Calculated properties

crystal; space group; case; method; harmonic mean of the directional hole effective masses [m₀]; strain energy per atom [meV per atom]; average in-plane normal stress (+ tensile, − compressive) [GPa]; expt.
chalcopyrite ZnSiP2; I-42d; -2.4% biaxial strain in the (110) plane, other dimensions held; r²SCAN; 0.288; 16.62; -6.166; unstrained ZnSiP2 (I-42d): hole mass = 0.4 m_e (300 K, Hall effect)